Calculated properties

- gaseous Hf(OMe)4(py)⁺, doublet, cation of: tetramethoxo(pyridine)hafnium: ωB97X-D3(BJ) maximum Hirshfeld α − β electron population of a single OMe ligand 0.95, Hirshfeld-partitioned spin population on coordinated pyridine 0.00